SiMe3(NMe2) adsorbed on fluorinated anatase TiO2(001), with 4.7 terminal F per nm² (coverage 0.78 per nm², intact) was studied in r2SCAN+rVV10 (remark: the real surface's reconstruction is left out), where its deformation energy of the surface equals 0.92 eV, its deformation energy of the adsorbate equals 0.31 eV, its interaction energy of the deformed adsorbate and surface equals -2.58 eV and its nonlocal dispersion term of the adsorption energy equals -0.63 eV.
Within r2SCAN+rVV10, RuO4 adsorbed on bare β-Ga2O3(010) (coverage 0.73 per nm², intact) (remark: the gap nearly closes, so it's sensitive to the cell and method; the surface is metastable, as it has a lower form) is found to have a deformation energy of the surface of 0.83 eV, a deformation energy of the adsorbate of 1.20 eV, an interaction energy of the deformed adsorbate and surface of -3.94 eV, a nonlocal dispersion term of the adsorption energy of -0.34 eV, a zero-point energy change on adsorption of 0.02 eV and a highest harmonic wavenumber of the adsorbate of 959 cm-1.